DFT results

Ca2Zn2SeS3 (C2) by BEEF-vdW → reciprocal of the direction-averaged inverse hole effective mass 0.873 m0
CaPdAg4 (F-43m) by SCAN+rVV10 → average DOS within approximately ±0.2 eV of the Fermi level 0.250 states/eV per atom